Zn2STe (P-4m2) (-2.25% biaxial strain in the (110) plane) was studied in GLLB-SC, where its hole conductivity effective mass (directional harmonic mean) equals 0.274 m_0. Cs2NaAlF6 (Fm-3m) was studied in r²SCAN (remark: doubtful), where its hole conductivity effective mass (directional harmonic mean) equals 4.856 m_0. Within PBE+D3(BJ), ZnSiN₂ (zinc silicon nitride) (R-3m) is found to have a hole conductivity effective mass (directional harmonic mean) of 0.661 m_0, a Voigt–Reuss–Hill shear modulus of 149.0 GPa, a Hill Young's modulus E_H of 374.6 GPa, an elastic stiffness constant C11 of 563.1 GPa and an elastic stiffness constant C12 of 123.3 GPa. Li₂BiNbO₆ (R-3) (+1% biaxial (0001) strain at constant perpendicular cell length) was studied in r²SCAN, where its hole conductivity effective mass (directional harmonic mean) equals 2.182 m_0. cubic ZrO2 (Fm-3m) was studied in PBE, where its hole conductivity effective mass (directional harmonic mean) equals 0.712 m_0. Within PBE, a sheet of SiPS3 is found to have a hole conductivity effective mass (directional harmonic mean) of 0.676 m_0. GaVO₄ (gallium vanadate) (Cmmm) was studied in PBE, where its hole conductivity effective mass (directional harmonic mean) equals 1.925 m_0. PbBi2HfO6 (R32) (at 6 GPa) was studied in r²SCAN, where its hole conductivity effective mass (directional harmonic mean) equals 0.680 m_0. Within PBE, YGaAl2N4 (P-42m) is found to have a hole conductivity effective mass (directional harmonic mean) of 1.588 m_0. Within PBE, In2GeSnO7 (Cm) (remark: doubtful) is found to have a hole conductivity effective mass (directional harmonic mean) of 2.200 m_0. ordered Cd₀.₅Zn₀.₅S (Pm) (+1.5% biaxial (001) strain at constant perpendicular cell length) was studied in PBE+D3(BJ), where its hole conductivity effective mass (directional harmonic mean) equals 0.355 m_0. Within GLLB-SC, K₂MgHfO₄ (C2/m) (ε_[001] = +2%, uniaxial) (remark: doubtful) is found to have a hole conductivity effective mass (directional harmonic mean) of 2.463 m_0. Within PBE+D4, Sr₂AlSbO₆ (Fm-3m) (at 10 GPa) (remark: doubtful) is found to have a hole conductivity effective mass (directional harmonic mean) of 0.909 m_0. Within PBE, Pb2AlTaO6 (P4/mmm) (+1% biaxial strain in the (001) plane, other dimensions held) is found to have a hole conductivity effective mass (directional harmonic mean) of 0.501 m_0, an energy relative to the unstrained structure of 2.951 meV/atom and a mean in-plane stress (negative in compression) of 4.067 GPa. ordered W₀.₇₅Mo₀.₂₅Se₂ (Pmm2) (+3.6% [010] uniaxial strain, lateral dimensions fixed) was studied in GFN1-xTB (tight binding) (remark: doubtful), where its hole conductivity effective mass (directional harmonic mean) equals 1.237 m_0. Within AM05, titanium dioxide-B (ε_[001] = +1.2%, uniaxial) is found to have a hole conductivity effective mass (directional harmonic mean) of 3.342 m_0, an energy relative to the unstrained structure of 1.036 meV/atom and a longitudinal stress in uniaxial tension (+) or compression (−) of 2.349 GPa. In experiments on unstrained TiO2 (anatase, I41/amd), the hole mass is 0.8 m_e.